{"compound": "amorphous InGaZnO4 quenched at 3 K/ps", "system": "Ga atom (bonded to 4 O; to 5 O without the defect; 2.75 Å from the defect) at an O vacancy holding one H (charge -1; as H on metal; the missing O was bonded to 1 In, 1 Ga and 2 Zn; nearest metals Ga at 1.2 Å, Ga at 1.7 Å, Ga at 2.8 Å, Zn at 3.0 Å and In at 3.3 Å)", "method": "LAK on r2SCAN geometries", "remark": "such values missed their lab check; a learned potential made the glass; it may ionize in a larger cell; metals trap two of the electrons, and in HSE06 such forms are almost never as stable as charge +1", "⁷¹Ga quadrupolar coupling constant C_Q [MHz]": 14.2}